amorphous indium gallium zinc oxide with an atomic ratio of In:Ga:Zn = 1:3:6, O atom (bonded to 1 Ga and 2 Zn; to 1 In, 1 Ga and 1 Zn without the defect; 2.59 Å from the defect) at an O vacancy (charge +2; the missing O was bonded to 1 In and 3 Zn; nearest metals Zn at 2.0 Å, Zn at 2.0 Å, In at 2.4 Å, Zn at 2.5 Å and Zn at 2.9 Å) by r2SCAN (remark: not checked against measurements; a learned potential made the glass; without the cell's charged background, about 0.2 eV higher per unit of positive charge; with the core hole its sign may differ) -> initial-state O 1s binding-energy shift (relative to its element's mean in the defect-free film) -0.09 eV, initial-state O 1s binding-energy shift (relative to the same atom without the defect) 0.27 eV
bilayer of GaSe-type Ga2SSe (S-Ga-Ga-Se from the bottom) on H-MoTe2 midway between AbA BccB and AbA CaaC stacking, stacking listed bottom to top, anions in uppercase, layers strained to a common in-plane lattice constant by rev-vdW-DF2 (remark: not checked against measurements) -> electrostatic potential step (vacuum above minus below) 255.0 mV